Simulation summary

An N atom (bonded to 2 C and Mo, and to Si of the surface) of intact adsorbed Mo(NtBu)2(NMe2)2 on amorphous SiO2 with 4.1 F per nm² (coverage 0.69 per nm²) was studied in PBEsol ΔSCF on r²SCAN+rVV10 geometries (remark: not checked against measurements; one small patch, and a learned potential made the glass; the surface is metastable, as it has a lower form), where its N 1s chemical shift of binding energy relative to N bonded to 2 C and Mo in free-molecule Mo(NtBu)2(NMe2)2 equals 1.77 eV.
Within r²SCAN-D4//ωB97X-D3(BJ), the gas-phase formation of Sc(CH₃)Br₂ and In(CH₃)₂Br from ScBr₃ and In(CH₃)₃ via ligand exchange (remark: not checked against measurements) is found to have a molar reaction enthalpy ΔrH at T = 298 K of 37.7 kJ mol⁻¹.
One Ne atom in amorphous phase of LaAlO₃ (at one cell's bottleneck, in a ring of 1 Al, 3 La and 4 O atoms, centred 1.68 Å from the nearest atom of the undisturbed glass, closest contact Ne to O 2.40 Å) was studied in r²SCAN+rVV10 (remark: not checked against measurements; a learned potential made the glass; bonds of the glass change; a structure isn't fully relaxed; a lower site may be missing), where its diffusion barrier (highest point on the lowest-barrier path through the glass, relative to the lowest-energy site) equals 1.27 eV.
Within r²SCAN ΔSCF on r²SCAN+rVV10 geometries, a surface O atom (bonded to 2 Hf; accepting an H bond from N; 0.6 Å below the adsorbate-free surface's top heavy atom) beside reacted Zr(NMe2)4 (turned into C8H26N4Zr (with H2 from the slab, on O)) on hydroxylated monoclinic HfO2(001), with 7.6 bridging OH per nm² (coverage 0.95 per nm²) (remark: its lab check passed, but had no case like this; other products may be lower) is found to have an O 1s core-level binding energy (CLBE, from the surface's pre-adsorption vacuum level, aligned to one measured peak) of 534.52 eV, an O 1s core-level shift with respect to the substrate line of -0.78 eV, an initial-state contribution to the substrate-referenced oxygen 1s binding-energy shift of -0.69 eV and an O 1s XPS shift due to final-state effects, measured from the substrate's own peak of -0.09 eV.
Within harmonic transition-state theory on RPBE//rev-vdW-DF2, the reaction Ni(CH2CHCH2)2* → Ni(CH2CHCH2)(CH2CHCH)* + H* on Ni/Si-terminated NiSi(111) precovered with 1.7 CH2CHCH2 per nm² (1.16 nm² cell) (remark: the layer rearranges into a higher form than its reference, and a lower one may exist; may be too fast, as any rise to the separated fragments isn't counted) is found to have a lg(k_fwd/s⁻¹) at 200 °C of 6.4, a lg(k_fwd/s⁻¹) at 300 °C of 7.7, a lg(k_fwd/s⁻¹) at 400 °C of 8.6 and a log₁₀ of the reaction probability per gas-surface collision at 300 °C, without blocking by the layer of -8.6.
a Si dangling bond bonded to two Si atoms and one O atom near the SiO₂/strained Si₀.₇₅Ge₀.₂₅(001) interface, Si₀.₇₅Ge₀.₂₅ at the in-plane lattice constant of Si (0.7 Å into the Si0.75Ge0.25 from interface 2, total charge 0, reaction: Si• + H2O → Si-OH + H) was studied in RPBE + transition-state theory with a kT/h prefactor (remark: one path at one site in one model; the bonds that change differ from those named; the released atom ends up bonded, not free; only one step of a longer route, starting from an intermediate; not checked against measurements), where its log10 k_−1 (k_−1 in s⁻¹, reverse step, ZPE-corrected) at 125 °C equals 2.8 and its log10 k_−1 (k_−1 in s⁻¹, reverse step, ZPE-corrected) at 400 °C equals 7.2.
The calcium–silicon complex (Ca_Al–Si_Al) in wurtzite AlN [P6₃mc, #186] (lowest-energy configuration for each charge state) was studied in r2SCAN (remark: not checked against measurements), where its P_min (q = +1, EF at VBM), lowest principal value of the elastic dipole tensor Pij (P > 0 for expansion) equals 7.5 eV, its intermediate principal double-force moment of the defect (elastic dipole, positive = expansive), charge +1, Fermi level at the top of the valence band equals 11.0 eV and its largest principal value of the elastic dipole tensor in charge state +1 with the Fermi level at the VBM (positive for lattice expansion) equals 14.4 eV.
A pair of substitutional copper (replacing rhodium) and interstitial oxygen atoms in Rh [Fm3̄m, #225] (separated by 3.17 Å, 2 host atoms adjacent to both, 4 Rh around O, 108-site supercell) was studied in PBEsol on rescaled r²SCAN geometries (remark: not checked against measurements), where its E_bind (> 0 attractive, < 0 repulsive) equals 0.050 eV.
A vanadium atom occupying a silicon lattice site complexed with a carbon monovacancy in 4H-SiC (4H polytype, charge 0, spin 1/2, on the hexagonal site of C and the hexagonal site of Si, about Cs symmetry, nucleus: C with 3 Si at 1.86 to 1.89 Å and 1 V at 2.05 Å, 2.05 Å from the atom with the most spin, mean of 2 alike) was studied in PBEsol on HSE06 geometries, where its isotropic ¹³C hyperfine coupling constant equals -12.9 MHz, its ¹³C anisotropic hyperfine parameter b (A∥ = a + 2b) equals -0.49 MHz and its spin-up minus spin-down electron count in the atom's Voronoi cell equals -0.006 electrons.
ScBr₃ adsorbed on the Sc-precovered (10.3 nm⁻²), Al/Sc-terminated (111) surface of Al₃Sc (in-plane cell area 1.16 nm²) was studied in rev-vdW-DF2 (remark: an adsorbed state may be short-lived; it may split as it lands), where its net Bader charge of the adsorbate equals -1.05 e, its ΔΦ_ads equals 0.41 eV and its highest adsorbate normal-mode frequency (harmonic approximation) equals 228 cm⁻¹.
vacant O site near the boundary between Al₂SiO₅ and GaN(0001) (3.0 Å into the amorphous Al2SiO5 from interface 1, the Ga face, (0001), of GaN against Al2SiO5, at a site bonded to 1 Al + 1 Si, Fermi level at the VBM of GaN, against O2 molecules) was studied in r2SCAN (remark: one site in one model; includes a wider rearrangement of the stack; not converged with the cell's size; a lower structure may be missing; not checked against measurements), where its E^f (q = +2) equals 2.37 eV.
Within r²SCAN on r²SCAN+rVV10 geometries, a Cl atom (bonded to O and Zn of the surface; accepting an H bond from O) of reacted Cl2 (split into Cl (on Zn) and Cl (on O and Zn)) on hydroxyl-terminated wurtzite ZnO(0001) with bridging OH at a surface density of 5.6 nm⁻² (at a coverage of 0.92/nm²) (remark: the slab has an unscreened polarization field; other products may be lower) is found to have a ground-state Bader charge of Cl of 0.10 e.